- low-cristobalite SiO$_{2}$ (101) facet terminated by single silanols at 4.9/nm², C atom (in C9H22O4V; bonded to H, O and 2 C; one of 3 alike) of the adsorbed product of the step O-H* + VO(OiPr)3 → O-V(OH)(OiPr)3*, at a coverage of 0.61/nm²: r2SCAN+rVV10 (remark: the product may have lower forms) internuclear distance of the carbon-hydrogen bond 1.09 Å, internuclear distance of the carbon-oxygen bond 1.45 Å, carbon–carbon bond length 1.52 Å, z − z(top heavy atom of the adsorbate-free surface) 2.4 Å
- clean Ge(100)-p(2×2) with buckled dimers, C atom (bonded to H and 2 C) of intact adsorbed hexafluoroacetylacetone (enol), at a coverage of 0.78/nm²: r2SCAN+rVV10 internuclear distance of the carbon-hydrogen bond 1.08 Å, d$_{min}$(C–C) 1.34 Å, longest C-C bond distance 1.49 Å, z − z(top heavy atom of the adsorbate-free surface) 2.1 Å